## MgCd2 (space group Fd-3m)
PET-OMAD-S (machine-learned potential) results
remark: without LO-TO splitting
highest zone-center phonon: 227 cm-1